Computed values

| crystal | space group | system | functional | remark | surface energy [J/m²] |
|---|---|---|---|---|---|
| Al₃NbTi₂ | P3̄m1 | (101̄0)-oriented surface, film thickness 3.9 Å | MACE-MPA-0 (machine-learned potential) | - | 1.75 |
| NaSi₂ | P4₁32 | (001)-oriented surface, film thickness 8.0 Å | rSCAN | doubtful: it includes the strain energy of another functional's geometry | 0.57 |
| NbAlO₄ | P2₁ | (100)-oriented surface, film thickness 14.6 Å | r2SCAN meta-GGA | - | 1.30 |
| ordered Ba₀.₅Sr₀.₅ | Cmmm | (010)-oriented surface, film thickness 10.1 Å | revPBE+D3(BJ) | doubtful: it includes the strain energy of another functional's geometry | 0.46 |
| Fe₂CaP₂ | I4/mmm | (101)-oriented surface, film thickness 10.7 Å | vdW-DF | doubtful: it includes the strain energy of another functional's geometry | 1.63 |
| AlGaO₃ | R3c | (112̄0)-oriented surface, film thickness 7.4 Å | PET-OMat-S+D3(BJ) (machine-learned potential) | - | 1.93 |
| B1 SrO | - | (001)-oriented surface, film thickness 13.0 Å | DFT (PBEsol) | doubtful: it includes the strain energy of another functional's geometry | 0.61 |
| Nb2AsP | Imm2 | (010) surface, 6.9 Å film | DFT (PBEsol) | doubtful: it includes the strain energy of another functional's geometry | 2.64 |
| Pb5SeTe4 | R-3m | (11-20) surface, 9.0 Å film | DFT (PBE) | doubtful: it includes the strain energy of another functional's geometry | 0.27 |
| PdAsSe | P2₁3 | (110)-oriented surface, film thickness 8.6 Å | WC | doubtful: it includes the strain energy of another functional's geometry | 0.92 |
| Mg₆SiGe₂ | Immm | (100)-oriented surface, film thickness 6.8 Å | DFT (PBE) | - | 0.82 |
| wurtzite AlSb | - | (112̄0)-oriented surface, film thickness 6.6 Å | PBE+D3(BJ) | doubtful: it includes the strain energy of another functional's geometry | 0.71 |
| TlAgTe | Pnma | (010)-oriented surface, film thickness 9.7 Å | MACE-MPA-0 (machine-learned potential) | - | 0.18 |
| beta-Ga2O3 | C2/m | (100) surface, 6.0 Å film | PW91 | doubtful: it includes the strain energy of another functional's geometry | 0.42 |
| TiSiGe | Fdd2 | (100)-oriented surface, film thickness 6.1 Å | DFT-LDA | - | 2.24 |
| Bi2O2Se | I4/mmm | (101) surface, 3.7 Å film | LAK | doubtful: it includes the strain energy of another functional's geometry | 0.38 |